Simulation summary

We ran DFT-r2SCAN on Ca2Au4AlSi3 (P-4m2) and found that its CIELAB lightness L* is 73, its CIELAB red-green coordinate a* is 3, its CIELAB b* is 0.00 and its colour coordinate C* (CIELAB) is 3.
We ran DFT-r2SCAN on W2CuLuO8 (P2/c) and found that its stiffness coefficient c46 is 12.2 GPa.
We ran DFT-r2SCAN on CmOCl (P4/nmm) and found that its electron band mass is 1.70 m₀.
When PuPbCsI6 (P312) is calculated with r2SCAN+rVV10 shifted to the HSE06 gap, the RI (long-wavelength limit) is 1.90, the clamped-ion dielectric permittivity ε(∞) is 3.61, the n(589 nm) is 1.96, the static electronic birefringence is 0.019, the 589 nm birefringence is 0.025 and the Abbe number (ν_d) is 22.
We ran DFT-r2SCAN on AlInCu2Pt2Zr2 (P-4m2) and found that its g(E_F) is 0.36 per eV per atom.
When SnLa2Si2 (P4/mbm) is calculated with DFT-r2SCAN, the avg. Bader charge (La) is 1.38 e, the avg. Bader charge (Sn) is -0.52 e and the avg. Bader charge (Si) is -1.12 e.
We ran DFT-r2SCAN on Pt2CdSi (Pmmn) and found that its avg. Bader charge (Pt) is -1.06 e, its avg. Bader charge (Cd) is 0.54 e and its avg. Bader charge (Si) is 1.58 e.
When ScHf2InC (P4/mmm) is calculated with DFT-r2SCAN, the principal EFG component V_zz at the C site is 0.58 ×10²¹ V/m² and the quadrupole asymmetry parameter for carbon is 0.00.
We ran DFT-HSE06 on KCs2BO3 (C2) and found that its calculated E_g^dir is 4.03 eV and its calculated E_gap with SO coupling is 4.03 eV.
We ran r2SCAN+rVV10 on Cs2AmCl4 (I4/mmm) and found that its n(Cl 3p) per atom summed over filled states is 5.5 and its mean energy of the filled chlorine 3p states measured from the valence band edge is -5.29 eV.
When YAuIn5 (P4/mmm) is calculated with DFT-r2SCAN, the reflectance dip wavelength is 460 nm and the reflectance at the dip is 64 %.
We ran DFT-r2SCAN on VNaIO6 (P312) and found that its principal EFG component V_zz at the Na site is -0.102 ×10²¹ V/m², its quadrupole asymmetry parameter for sodium is 0.29, its modulus of the sodium nuclear quadrupole coupling e²Qq/h is 0.256 MHz, its max. NQR freq. (Na) is 0.130 MHz, its principal EFG component V_zz at the V site is -8.18 ×10²¹ V/m² and its quadrupole asymmetry parameter for vanadium is 0.40.
When Al3CuNi2 (P4/mmm) is calculated with DFT-r2SCAN, the ħω_p (intraband, unscreened) is 6.58 eV, the smallest eigenvalue of the unscreened plasma frequency tensor is 5.67 eV, the energy of the lowest-lying plasmon is 17.58 eV, the absorptance averaged over the solar spectrum in the opaque limit is 37 %, the fraction of daylight transmitted by a 10-nm-thick film is 20 % and the width of the hyperbolic region is 0.00 eV.
We ran r2SCAN+rVV10 on Al2InBr8 (C2/m) and found that its enthalpy of formation is -1.10 eV atom⁻¹.
When Zn11RuHf (C2/m) is calculated with DFT-r2SCAN, the 400–700 nm absorption cross section per volume of a sphere in water in the small-particle limit is 13 μm²/μm³ and the 700–1350 nm absorption cross section per volume of a sphere in water in the small-particle limit is 4.6 μm²/μm³.
We ran DFT-r2SCAN on InPtY (P-62m) and found that its reflectance at 450 nm is 51 %, its reflectance at 550 nm is 49 %, its reflectance at 633 nm is 48 % and its reflectance at 650 nm is 48 %.